{"compound": "the aqueous oxidation of the Si-H bond of SiH-H on an edge of a ten-atom cage cut from silicon and capped with H, as on a (100) face (a cluster model of silicon) by H2O2", "system": "3 further explicit waters, etchant at 1 mol/L, multistep oxidation", "method": "ωB97M-V/SMD//B3LYP-D4", "remark": "this method missed its lab check", "gas-phase electronic component of the free-energy barrier at 25 °C [kJ/mol]": 58.9, "implicit solvation term in ΔG‡ (25 °C) [kJ/mol]": 30.7, "zero-point correction to the Gibbs free energy barrier at 25 °C [kJ/mol]": -4.0, "thermal enthalpy contribution to the Gibbs free energy of activation at 25 °C [kJ/mol]": 1.7, "contribution of the entropy of activation to ΔG‡ at 25 °C (−TΔS‡) [kJ/mol]": 49.9}
{"compound": "gas-phase ion-pair formation e⁻ + SiCl2(SMe2) → SiCl2⁻ + Me2S⁺ + e⁻", "method": "r²SCAN-D4//ωB97X-D3(BJ)", "remark": "not checked against measurements", "reaction threshold energy from thermochemistry at 0 K [eV]": 7.88}
{"compound": "OH-terminated amorphous SiO2 (4.1 OH nm⁻²)", "system": "band of the O-H stretch of OH bonded to Si (2 modes per cell) at the reacting site before the step O-H* + Si2Cl6 → O-Si(SiCl3)Cl2* + HCl (SiCl3 = trichlorosilyl), cell area 1.5 nm²", "method": "r²SCAN+rVV10", "remark": "such values missed their lab check in r2SCAN+rVV10; one small patch, and a learned potential made the glass", "harmonic freq. (intensity-weighted avg.) [cm⁻¹]": 3842, "band position with Morse anharmonic correction [cm⁻¹]": 3657, "harmonic freq. (deuterated, H → D) [cm⁻¹]": 2798}
{"compound": "ZnO (P63mc) with Al on 1.39% of the Zn sites (5.9×10²⁰ cm⁻³)", "system": "periodic array of neutral dopants, at the undoped r2SCAN lattice, no spin-orbit coupling", "method": "r2SCAN", "remark": "the same calculation in HSE06 missed its lab check", "Fermi level with the valence band maximum set to zero [eV]": 2.096, "increase in the optical absorption threshold energy [eV]": 0.952, "electron optical mass [m₀]": 0.396, "unscreened free-carrier plasma energy [eV]": 1.43}
{"compound": "wurtzite AlN with Ca on 25% of the cation sites and Hf on 25% of the cation sites", "system": "stress-free, one quasi-random Al24Ca12Hf12N48 cell", "method": "PBEsol", "remark": "the same calculation in r2SCAN+rVV10 missed its lab check", "piezoelectric coupling coefficient k_t^2 [%]": 28.5}
{"compound": "Cu2Al3", "space_group": "P-3m1", "system": "off-center O_Cu", "method": "r²SCAN + defect scattering theory", "remark": "not checked against measurements; another form has nearly the same energy", "direction-averaged residual resistivity per atomic percent in the dilute limit [μΩ cm per at.%]": 25.5, "residual resistivity increase per at.% of defects along [100], dilute limit [μΩ cm per at.%]": 23.4, "out-of-plane (c-axis) residual resistivity per at.%, dilute limit [μΩ cm per at.%]": 29.7}
{"compound": "zinc-blende SiGe", "system": "Hg-on-Si substitution (Hg_{Si}), ordered-alloy cell, N↑ − N↓ equivalent to 2 μB with defect charge 0 and 1 μB with defect charge -1", "method": "HSE06", "remark": "the spin is unsure; such energies were too low in their lab check", "vertical luminescence energy for conduction-band electron capture, initial defect charge 0 [eV]": 0.65, "vertical photoionisation energy for electron release from charge state -1 [eV]": 0.84, "E_em for hole capture at q = -1 (vertical, if radiative) [eV]": 0.25, "vertical absorption energy for exciting a valence band electron to the defect at charge 0 [eV]": 0.45}
{"compound": "Al/F co-doped SrTiO3 perovskite (1 Al replacing Ti and 1 F replacing O per 8 f.u.)", "system": "most stable configuration found, fully relaxed, P1 symmetry, pseudocubic a ≤ b ≤ c", "method": "PBEsol on r²SCAN+rVV10 geometries", "remark": "this method missed its lab check; its symmetry isn't settled", "clamped-ion permittivity ε_∞,a": 5.82, "ε_∞ along b": 5.82, "electronic (ion-clamped) permittivity along c": 5.63}
{"compound": "bare Ir(111)", "system": "surface Ir atom (bonded to 9 Ir, and to N of the adsorbate; 0.3 Å above the adsorbate-free surface's top heavy atom) beside reacted NF3 (split into FN (on Ir) and 2 × F (on Ir)), coverage 0.98 per nm²", "method": "r²SCAN ΔSCF on r²SCAN+rVV10 geometries", "remark": "its lab check passed, but had no case like this; other products may be lower", "E_B(Ir 4f7/2) (E_F = 0, calibrated to one experimental line) [eV]": 61.27, "Ir 4f7/2 core-level shift with respect to the substrate line [eV]": 0.46, "initial-state term of ΔE_B(Ir 4f7/2) relative to the substrate line [eV]": 0.16, "final-state (screening) contribution to the Ir 4f7/2 binding energy shift from the substrate line [eV]": 0.30}
{"compound": "amorphous Ga-Zn oxide (Ga:Zn = 1:2)", "system": "O atom (bonded to 1 Ga and 2 Zn at 1.82 to 1.90 Å), defect-free, quenched sample 2", "method": "LAK on r²SCAN geometries", "remark": "such values missed their lab check; a learned potential made the glass", "NQCC C_Q for ¹⁷O [MHz]": 4.67}
{"compound": "bare (110) face of NiAl", "system": "intact adsorbed acetone, adsorption density 1.08 nm⁻²", "method": "r²SCAN on r²SCAN+rVV10 geometries", "work function (WF) of the surface with the adsorbed species [eV]": 4.28}
{"compound": "bare (100) face of TiN", "system": "phenol adsorbed, 1.16 nm² slab cell, gas phase at 10 Pa", "method": "transition-state theory on optB88-vdW//r²SCAN+rVV10", "remark": "not checked against measurements", "log10 θ_eq of the intact molecule at 250 °C, neglecting reactions": -3.4}
{"compound": "WHCl4 + H⁻ channel of DEA to gaseous WH2Cl4", "method": "B2GP-PLYP-D3(BJ)//ωB97X-D3(BJ)", "remark": "not checked against measurements", "reaction threshold energy from thermochemistry at 0 K [eV]": 1.47}
{"compound": "a-In–Ga–Zn–O with cation ratio In:Ga:Zn = 4:2:3", "system": "O atom (bonded to 2 In and 2 Zn; 2.72 Å from the defect) at interstitial H (charge -1; as a hydroxyl; nearest metals Zn at 2.3 Å, Zn at 2.3 Å, Zn at 2.5 Å, In at 2.7 Å and In at 3.1 Å)", "method": "r2SCAN", "remark": "such values missed their lab check; a learned potential made the glass; it may ionize in a larger cell; metals trap two of the electrons, and in HSE06 such forms are almost never as stable as charge +1; the sign means little, as η is near 1", "NQCC C_Q for ¹⁷O [MHz]": 2.17, "electric field gradient asymmetry parameter": 0.90}
{"compound": "the intermediate in the aqueous oxidation of the Ge-H bond of GeH(SiH3)F-H (a cluster model of SiGe) by H2O2", "system": "3 further explicit waters, etchant at 1 mol/L, multistep oxidation; at this point: adduct", "method": "ωB97M-V/SMD//B3LYP-D4", "Ge–H(leaving group) Wiberg bond index": 0.93, "q_IAO(central Ge) [e]": 0.66, "IAO partial charge of the leaving hydrogen atom [e]": -0.11, "Wiberg bond index of the newly formed Ge–O bond": 0.45}
{"compound": "TiIr", "space_group": "P4/mmm", "system": "r2SCAN structure", "method": "PBEsol", "remark": "the lattice has imaginary phonons at 295 K in one or more functionals", "ballistic conductance per unit area across the (001) plane [×10¹⁵ S/m²]": 1.24, "ballistic conductance per unit area across the (100) plane [×10¹⁵ S/m²]": 1.01, "ballistic conductance per unit area across the (110) plane [×10¹⁵ S/m²]": 1.02, "ballistic conductance per unit area across the (101) plane [×10¹⁵ S/m²]": 1.24, "ballistic conductance per unit area across the (111) plane [×10¹⁵ S/m²]": 1.20}
{"compound": "H2* → 2 H* step over Ru(10-15) with ethylcyclopentadienyl (EtCp) preadsorbed at 2.4 ligands/nm²", "system": "surface cell area 1.69 nm²", "method": "r²SCAN+rVV10//rev-vdW-DF2", "remark": "the same calculation in rev-vdW-DF2 missed its lab check on clean surfaces' barriers; the clean surface's cell may differ in width", "transition-state energy relative to that on the clean surface, both referenced to the gas phase [eV]": 0.34}
{"compound": "isolated neutral As–In atom pair", "system": "vs. E_cm, classical scattering on the repulsive part of V(r), lowest state found", "method": "scalar-relativistic LDA", "remark": "not checked against measurements", "elastic momentum-transfer cross section Q_m at 100 eV [Å²]": 4.49, "elastic momentum-transfer cross section Q_m at 300 eV [Å²]": 2.92, "elastic momentum-transfer cross section Q_m at 1000 eV [Å²]": 1.65, "elastic momentum-transfer cross section Q_m at 3000 eV [Å²]": 0.861}
{"compound": "the aqueous cleavage of the Si-C bond of Si(CH2SiH3)(OH)2-CH2SiH3 (a cluster model of SiC or SiCO) by OH⁻", "system": "3 further explicit waters, etchant at 1 mol/L, associative path", "method": "ωB97M-V/SMD//B3LYP-D4", "remark": "this method missed its lab check", "G_rel of the reactant complex (RC) at 25 °C, with the infinitely separated reactants set to zero [kJ/mol]": -8.9, "G(TS1) − G(separated reactants) for Si–O formation at 25 °C [kJ/mol]": 54.7, "relative Gibbs energy of the intermediate adduct (25 °C, separated reactants taken as zero) [kJ/mol]": 39.4, "relative free energy of TS2 at 25 °C (Si-C cleavage and H transfer, separated reactants taken as zero) [kJ/mol]": 101.9, "relative free energy of the product complex (PC) at 25 °C, with the sum of the isolated reactants set to zero [kJ/mol]": -89.0}
{"compound": "hydroxylated (-111) face of monoclinic-phase HfO2 with singly coordinated OH at 2.3 nm⁻² and bridging OH at 2.3 nm⁻²", "system": "band of the bend of OH bonded to two Hf (the lower in wavenumber of 2 such; 3 modes per cell) at the reacting site before the step O-H* + HfI4 → O-HfI3* + HI, cell area 1.3 nm²", "method": "r²SCAN+rVV10", "remark": "not checked against measurements", "infrared intensity I_⊥ (per cell, field perpendicular to the surface plane) [km/mol]": 110}
{"compound": "InAl7N8", "space_group": "Cm", "system": "Cd-on-Al substitution (Cd_{Al}), ordered-alloy cell, site 2a, N coordination number 4, mean interatomic distance to these N atoms 1.91 Å", "method": "r²SCAN with HSE06 band edges", "remark": "a further charge may be stable; this method missed its lab check", "most positive stable charge state [e]": 0.00, "lowest stable charge state q [e]": -1}
{"compound": "gaseous MoCl2", "system": "name: molybdenum dichloride", "method": "B2GP-PLYP-D3(BJ)//ωB97X-D3(BJ)", "remark": "not checked against measurements", "vertical IP [eV]": 8.73, "IE_ad [eV]": 8.56, "vertical electron affinity [eV]": 1.66, "electron affinity E(optimized neutral) − E(optimized anion) [eV]": 2.36, "VDE of the anion [eV]": 2.73}
{"compound": "elementary step SiHI* → SiH* + I* on the Ni-terminated (100) surface of δ-Ni2Si (axes b < a < c)", "method": "optB88-vdW//rev-vdW-DF2", "remark": "not checked against measurements", "reaction energy with each species adsorbed separately [eV]": -0.40}
{"compound": "rhodium silicide", "space_group": "P213", "system": "unsupported Ø 1.15 nm nanowire with [100] axial orientation, made, 38 atoms/cell, cell formula Rh19Si19", "method": "PBEsol on rescaled r²SCAN geometries", "remark": "this method missed its lab check on elements' work functions", "work function Φ [eV]": 4.78}
{"compound": "elementary step *SiH4 → *SiH3 + *H on the Ni/Si-terminated (010) facet of NiSi in the cell setting with b < a < c", "method": "harmonic transition-state theory on optB88-vdW//rev-vdW-DF2", "remark": "the same calculation in rev-vdW-DF2 missed its lab check on barriers; a pose with a barely broken bond is lower", "log₁₀(k_−1/s⁻¹), reverse step, per site with θ = 1 for each reacting adsorbate, T = 300 °C": 7.1}
{"compound": "zinc-blende indium phosphide", "system": "Li interstitial defect (Li_{i}), 1E20 defects/cc, defect charge +1, free-carrier scattering off", "method": "HSE06 (partly with r²SCAN force constants) + T-matrix and Boltzmann transport", "remark": "the same calculation in r2SCAN missed its lab check on dopants that give free carriers; the defect's scattering is probably a little low", "relative reduction in κ_ph (300 K) [%]": 32, "defect contribution to the thermal resistivity at 300 K [m K/kW]": 6.7}
{"compound": "polar orthorhombic (Pca21) Hf0.5Zr0.5O2 with Sc on 18.8% of the cation sites and compensating vacancies on 4.69% of the O sites", "system": "stress-free, one quasi-random Hf13Zr13Sc6O61 cell, single domain, axis 1 the long one and 3 along the polarization as counted from fluorite", "method": "r2SCAN", "remark": "not checked against measurements; the polar phase is strongly distorted; a more distorted form of the stress-free polar phase is lower", "C11 [GPa]": 302, "C22 [GPa]": 399, "C33 [GPa]": 403, "C23 [GPa]": 129, "C13 [GPa]": 88, "C12 [GPa]": 124}
{"compound": "an O vacancy with added 2 H near the interface of amorphous SiO2 on amorphous InGaZnO4 (model 2)", "system": "5.7 Å into the amorphous SiO2 from interface 2", "method": "r2SCAN", "remark": "one site in one model; the passivant doesn't stay bonded at the defect; binding against interstitial H probably comes from the glass's unlike sites, not an attraction; includes a wider rearrangement of the stack; an unsure charge correction; not checked against measurements", "E_b (positive = bound) vs. 2 isolated interstitial H atoms 5.0 Å into a-SiO2, E_F at midgap of a-InGaZnO4 [eV]": 1.14}
{"compound": "second transition state in the aqueous cleavage of the Si-O bond of Si(OH)2-O in the ring Si(OH)2O(SiH2O) (a cluster model of strained SiO2) by H3PO4", "system": "3 further explicit waters, etchant at 1 mol/L, associative path; at this point: H transfer", "method": "B3LYP-D4/C-PCM", "remark": "a structure keeps a stray imaginary mode", "internuclear distance of the scissile Si–O bond to the leaving group [angstrom]": 1.792, "magnitude of the imaginary frequency ν‡ [cm⁻¹]": 430}
{"compound": "Σ3 [1-10] asymmetric tilt grain boundary with boundary planes (552) and (112) in bcc Ta", "method": "RPBE", "remark": "the same calculation in r2SCAN missed its lab check; may depend on the cell's size", "grain boundary energy per unit area [J/m2]": 1.102}
{"compound": "wurtzite-type Al0.67Sc0.33N with calcium substituted on 4.17% and silicon on 4.17% of the cation sites", "system": "unstressed single-domain crystal, disorder represented by a single Al28Sc16Si2Ca2N48 quasirandom cell", "method": "PBEsol", "remark": "not checked against measurements", "C11 [GPa]": 276, "C12 [GPa]": 141, "C13 [GPa]": 130, "C33 [GPa]": 187, "C44 [GPa]": 89}
{"compound": "aqueous oxidation of the Si-H bond of Si(BH3⁻)(SiH3)(OH)-H (a cluster model of silicon with boron) by HO2⁻", "system": "microsolvated by 3 additional H2O, c(etchant) = 1 mol/L, oxidation in multiple steps", "method": "B3LYP-D4/C-PCM", "remark": "this method missed its lab check; continuum solvation is poor at so high a charge", "ΔG at 25 °C from the lower to the upper of the two points defining the ωB97M-V barrier [kJ/mol]": 93.4}